DFT (r2SCAN) predicts that trigonal AlCr3Te6 (space group P-31m) has a bulk modulus of 46 GPa.

r²SCAN+rVV10 gives Cs4Rb4AuTl6In5 (space group R-3) a bulk modulus of 14 GPa.

DFT (r2SCAN) gives orthorhombic Bi2CdO6 (space group Pnnm) a bulk modulus of 126 GPa.

r²SCAN+rVV10 gives orthorhombic Y4Zr4O5N4I6 (space group Immm) a bulk modulus of 42 GPa.